HISS run on Al3Ga4N5AsP (Cm, no. 8) finished: computed electronic band gap = 0.0 eV